First-principles data

Q: What does rigid-ion Morse (force field) give for ordered Ba$_{0.5}$Sr$_{0.5}$TiO$_3$ (space group No. 123) (under +4.5% shear between [110] and [001])?
A: The E(ε) − E(0) is 9.960 meV per atom and the τ is 5.700 GPa.

Task: estimate the revPBE result for ordered InAl$_{0.5}$Ga$_{0.5}$O$_3$ (space group No. 146) (-2% (0001) biaxial strain).
Answer: E(ε) − E(0) 11.33 meV per atom and direction-averaged in-plane stress σ$_{ip}$ (positive for tension) -8.175 GPa

Q: What does DFT (LDA) give for Ge7 Si1 Sn4 (space group No. 156) (ε$_{biax}$ = +1.6% in the (0001) plane, all other strains zero) (remark: doubtful)?
A: The E(ε) − E(0) is 5.616 meV per atom.

Q: What does DFT-r2SCAN give for C1 Ge2 Si2 Sn1 (space group No. 8) (+1.2% (001) biaxial strain)?
A: The E(ε) − E(0) is 2.929 meV per atom and the direction-averaged in-plane stress σ$_{ip}$ (positive for tension) is 2.170 GPa.

Task: estimate the MACE-MPA-0+D3(BJ) (machine-learned potential) result for ordered In$_{0.5}$Ga$_{0.5}$S$_{0.5}$Se$_{0.5}$ (space group No. 160) (+1.6% (0001) biaxial strain).
Answer: E(ε) − E(0) 4.442 meV per atom and direction-averaged in-plane stress σ$_{ip}$ (positive for tension) 1.648 GPa

Q: What does DFT-PBE give for CuAu-ordered Ga2SbAs (space group P-4m2) (+2.25% biaxial strain in the (100) plane, other dimensions held) (remark: doubtful: it includes the strain energy of another functional's geometry)?
A: The E(ε) − E(0) is -5.696 meV per atom.

Q: What does PET-OMAD-S (machine-learned potential) give for ordered Hf$_{0.5}$Ti$_{0.5}$S$_2$ (space group No. 65) (+4.5% (001) biaxial strain)?
A: The E(ε) − E(0) is 34.43 meV per atom and the direction-averaged in-plane stress σ$_{ip}$ (positive for tension) is 5.618 GPa.

Q: What does PET-OMat-S (machine-learned potential) give for Ge1 Pt1 Ru1 Si1 (space group No. 4) (+1.5% (010) biaxial strain)?
A: The E(ε) − E(0) is 3.939 meV per atom and the direction-averaged in-plane stress σ$_{ip}$ (positive for tension) is 2.808 GPa.